DFT results

At the one-shot HSE06 on r2SCAN+rVV10 orbitals and geometries level, an unsupported (001) nanosheet comprising 6 cationic layers of antipolar Pbca-HfO2 (indexed on a 10.0 × 5.2 × 5.0 Å cell, in-plane lattice relaxed, with areas as cut, bare) (remark: not checked against measurements; the k-mesh can miss a band edge) shows an EA (bulk band edge, mean of both faces) of 2.45 eV. At the one-shot HSE06 on r2SCAN+rVV10 orbitals and geometries level, a freestanding (101)-oriented ZrO2 thin film 8 cation layers thick, cut from the ferroelectric orthorhombic Pca2_1 phase (polar axis c, with 3 HCl taken up on each face per 37 Å² cell) (remark: not checked against measurements; it may have no barrier to the lower form; sensitive to the arrangement of H; only metastable; the k-mesh can miss a band edge) shows an electron affinity χ of the positively poled surface, referenced to the bulk conduction band minimum of 3.76 eV and an electron affinity χ of the negatively poled surface, referenced to the bulk conduction band minimum of 4.14 eV. At the HSE06 on r2SCAN+rVV10 geometries level, a freestanding (011)-oriented Hf0.5Zr0.5O2 thin film 8 cation layers thick, cut from the ferroelectric orthorhombic Pca2_1 phase (polar axis c, Hf and Zr in alternate planes, with 1 × (O²⁻ added on the positive face and O²⁻ taken off on the negative face) per 37 Å² cell) (remark: not checked against measurements; it may have no barrier to the lower form; only metastable; the k-mesh can miss a band edge) shows an electron affinity χ of the positively poled surface, referenced to the bulk conduction band minimum of 2.24 eV and an electron affinity χ of the negatively poled surface, referenced to the bulk conduction band minimum of 0.64 eV.